Computed values

According to r²SCAN+rVV10 with HSE06 band edges, ML SnO in contact with Pt(110) (remark: the sheet didn't stay whole; this method failed a lab check: a barrier's change between two contacts, against spectra) has an E$_{c}$ − E$_{F}$ at the interface of 2.57 eV and an E$_{F}$ − E$_{v}$ at the interface of 1.42 eV.
According to r²SCAN+rVV10 with HSE06 band edges, a TiC(100) contact to hexagonal CdS(10$\bar{1}$0) (remark: this method failed a lab check: a barrier's change between two metals on one substrate) has an E$_{c}$ − E$_{F}$ at the interface of 0.942 eV and an E$_{F}$ − E$_{v}$ at the interface of 1.25 eV.
According to r²SCAN+rVV10 with HSE06 band edges, a ZrPtGe(001) contact to Y$_{2}$SiO$_{5}$(10$\bar{1}$) (remark: this method failed a lab check: a barrier's change between two metals on one substrate) has an E$_{c}$ − E$_{F}$ at the interface of 2.29 eV and an E$_{F}$ − E$_{v}$ at the interface of 4.27 eV.
According to r²SCAN+rVV10 with HSE06 band edges, a TiAl$_{3}$(112) contact to Ca$_{3}$V$_{2}$O$_{8}$(201) (remark: this method failed a lab check: a barrier's change between two metals on one substrate) has an E$_{c}$ − E$_{F}$ at the interface of 0.910 eV and an E$_{F}$ − E$_{v}$ at the interface of 4.09 eV.
At the r²SCAN+rVV10 with HSE06 band edges level, a NbP(001) contact to monoclinic HfO$_{2}$(11$\bar{1}$) (remark: this method failed a lab check: a barrier's change between two metals on one substrate) shows an E$_{c}$ − E$_{F}$ at the interface of 1.47 eV and an E$_{F}$ − E$_{v}$ at the interface of 4.19 eV.
At the r²SCAN+rVV10 with HSE06 band edges level, an Ag(100) contact to Sr$_{3}$P$_{4}$(010) (remark: this method failed a lab check: a barrier's change between two metals on one substrate) shows an E$_{c}$ − E$_{F}$ at the interface of 0.521 eV and an E$_{F}$ − E$_{v}$ at the interface of 0.980 eV.
According to r²SCAN+rVV10 with HSE06 band edges, Re(0001) on LiCl(110) (rock salt structure) has an E$_{c}$ − E$_{F}$ at the interface of 3.66 eV.
At the r²SCAN+rVV10 with HSE06 band edges level, Im-3m Cr(110) on Ia-3 La2O3(110) (remark: this method failed a lab check: a barrier's change between two metals on one substrate) shows an E$_{c}$ − E$_{F}$ at the interface of 1.48 eV and an E$_{F}$ − E$_{v}$ at the interface of 3.43 eV.
At the r²SCAN+rVV10 with HSE06 band edges level, Al$_{2}$O$_{3}$(11$\bar{2}$0) (corundum structure) with a Ta(110) overlayer shows an E$_{c}$ − E$_{F}$ at the interface of 2.93 eV.
According to r²SCAN+rVV10 with HSE06 band edges, a Dy(0001) contact to AlF$_{3}$(0001) (remark: this method failed a lab check: a barrier's change between two metals on one substrate; 4f levels left out) has an E$_{c}$ − E$_{F}$ at the interface of 2.48 eV and an E$_{F}$ − E$_{v}$ at the interface of 8.27 eV.
At the r²SCAN+rVV10 with HSE06 band edges level, a Ni$_{2}$Si(100) contact to CuAlTe$_{2}$(110) (remark: this method failed a lab check: a barrier's change between two metals on one substrate) shows an E$_{c}$ − E$_{F}$ at the interface of 1.36 eV and an E$_{F}$ − E$_{v}$ at the interface of 0.752 eV.
According to r²SCAN+rVV10 with HSE06 band edges, a Nb(110) contact to BAs(110) (remark: this method failed a lab check: a barrier's change between two metals on one substrate) has an E$_{c}$ − E$_{F}$ at the interface of 1.04 eV and an E$_{F}$ − E$_{v}$ at the interface of 0.719 eV.
At the r²SCAN+rVV10 with HSE06 band edges level, a NbRu(101) contact to BaO(100) (remark: this method failed a lab check: a barrier's change between two metals on one substrate) shows an E$_{c}$ − E$_{F}$ at the interface of 0.0864 eV and an E$_{F}$ − E$_{v}$ at the interface of 3.14 eV.
According to r²SCAN+rVV10 with HSE06 band edges, an Al(110) contact to Rb$_{2}$O(110), fit 3 (remark: this method failed a lab check: a barrier's change between two metals on one substrate) has an E$_{c}$ − E$_{F}$ at the interface of 0.344 eV and an E$_{F}$ − E$_{v}$ at the interface of 2.40 eV.
According to r²SCAN+rVV10 with HSE06 band edges, HfO$_{2}$($\bar{1}$11) (baddeleyite structure) with a Rh(111) overlayer has an E$_{c}$ − E$_{F}$ at the interface of 2.35 eV.
According to r²SCAN+rVV10 with HSE06 band edges, Im-3m Mo(110) on F-43m CdSe(110) (remark: this method failed a lab check: a barrier's change between two metals on one substrate) has an E$_{c}$ − E$_{F}$ at the interface of -0.365 eV and an E$_{F}$ − E$_{v}$ at the interface of 1.76 eV.
At the r²SCAN+rVV10 with HSE06 band edges level, an Al(110) contact to Sr$_{3}$SiO(100) (remark: this method failed a lab check: a barrier's change between two metals on one substrate) shows an E$_{c}$ − E$_{F}$ at the interface of 0.670 eV and an E$_{F}$ − E$_{v}$ at the interface of 0.0133 eV.
At the r²SCAN+rVV10 with HSE06 band edges level, a LaGa$_{2}$(10$\bar{1}$2) contact to InPO$_{4}$(112) (remark: this method failed a lab check: a barrier's change between two metals on one substrate) shows an E$_{c}$ − E$_{F}$ at the interface of 0.885 eV and an E$_{F}$ − E$_{v}$ at the interface of 3.64 eV.
According to r²SCAN with HSE06 band edges, the TiGe$_{2}$/InP(110) metal-semiconductor junction (remark: this method failed a lab check: a barrier's change between two contacts on one III–V crystal; this method failed a lab check: a barrier's change between two nitrides or other such compounds on Si or Ge) has an E$_{c}$ − E$_{F}$ at the interface of 0.192 eV and an E$_{F}$ − E$_{v}$ at the interface of 1.14 eV.
According to r²SCAN+rVV10 with HSE06 band edges, an Ag(100) contact to RuP$_{2}$(101) (remark: this method failed a lab check: a barrier's change between two metals on one substrate) has an E$_{c}$ − E$_{F}$ at the interface of 0.433 eV and an E$_{F}$ − E$_{v}$ at the interface of 0.612 eV.
At the r²SCAN+rVV10 with HSE06 band edges level, a Rh(100) contact to KLaO$_{2}$(10$\bar{1}$4) (remark: this method failed a lab check: a barrier's change between two metals on one substrate) shows an E$_{c}$ − E$_{F}$ at the interface of 2.44 eV and an E$_{F}$ − E$_{v}$ at the interface of 2.69 eV.
According to r²SCAN+rVV10 with HSE06 band edges, a PdCu$_{3}$(100) contact to AgYTe$_{2}$(001) (remark: this method failed a lab check: a barrier's change between two metals on one substrate) has an E$_{c}$ − E$_{F}$ at the interface of 0.568 eV and an E$_{F}$ − E$_{v}$ at the interface of 0.868 eV.
According to r²SCAN+rVV10 with HSE06 band edges, Pm-3m Ni3Ge(100) on P21/c Bi2O3(10-1) (remark: this method failed a lab check: a barrier's change between two metals on one substrate) has an E$_{c}$ − E$_{F}$ at the interface of 1.09 eV and an E$_{F}$ − E$_{v}$ at the interface of 1.97 eV.
According to r²SCAN+rVV10 with HSE06 band edges, a SrAg$_{5}$(10$\bar{1}$0) contact to CaMg$_{2}$N$_{2}$(0001) (remark: this method failed a lab check: a barrier's change between two metals on one substrate) has an E$_{c}$ − E$_{F}$ at the interface of 2.54 eV and an E$_{F}$ − E$_{v}$ at the interface of 0.766 eV.
According to r²SCAN+rVV10 with HSE06 band edges, a NbRu(110) contact to Na$_{3}$As(0001) (remark: this method failed a lab check: a barrier's change between two metals on one substrate) has an E$_{c}$ − E$_{F}$ at the interface of -0.613 eV and an E$_{F}$ − E$_{v}$ at the interface of 1.33 eV.
According to r²SCAN with HSE06 band edges, the Y$_{3}$Si$_{5}$/Si(001) metal-semiconductor junction, with Hf segregation (remark: this method failed a lab check: a barrier's change on adding atoms) has an E$_{c}$ − E$_{F}$ at the interface of 0.259 eV and an E$_{F}$ − E$_{v}$ at the interface of 0.860 eV.
According to r²SCAN with HSE06 band edges, Y3Si5 on ZnSe(110) (remark: this method failed a lab check: a barrier's change between two contacts on one III–V crystal; this method failed a lab check: a barrier's change between two nitrides or other such compounds on Si or Ge) has an E$_{c}$ − E$_{F}$ at the interface of 0.815 eV and an E$_{F}$ − E$_{v}$ at the interface of 1.48 eV.
According to r²SCAN with HSE06 band edges, the Ru/Ga$_{2}$AsP(001) metal-semiconductor junction (remark: this method failed a lab check: a barrier's change between two contacts on one III–V crystal; this method failed a lab check: a barrier's change between two nitrides or other such compounds on Si or Ge) has an E$_{c}$ − E$_{F}$ at the interface of 1.05 eV and an E$_{F}$ − E$_{v}$ at the interface of 0.760 eV.
At the r²SCAN+rVV10 with HSE06 band edges level, a TiN(100) contact to BaS$_{3}$(001) (remark: this method failed a lab check: a barrier's change between two metals on one substrate) shows an E$_{c}$ − E$_{F}$ at the interface of 0.342 eV and an E$_{F}$ − E$_{v}$ at the interface of 2.11 eV.
According to r²SCAN+rVV10 with HSE06 band edges, a TaSb$_{2}$(001) contact to AlInN$_{2}$(100) [wurtzite (11-20)], fit 2 (remark: this method failed a lab check: a barrier's change between two metals on one substrate) has an E$_{c}$ − E$_{F}$ at the interface of 0.301 eV and an E$_{F}$ − E$_{v}$ at the interface of 2.21 eV.
At the r²SCAN+rVV10 with HSE06 band edges level, P6/mmm AlB2(10-11) on Ia-3d Y3Al5O12(110) (remark: this method failed a lab check: a barrier's change between two metals on one substrate) shows an E$_{c}$ − E$_{F}$ at the interface of 1.39 eV and an E$_{F}$ − E$_{v}$ at the interface of 4.86 eV.
According to r²SCAN+rVV10 with HSE06 band edges, LiYF$_{4}$(112) (scheelite structure) with a Pt(111) overlayer has an E$_{c}$ − E$_{F}$ at the interface of 5.24 eV.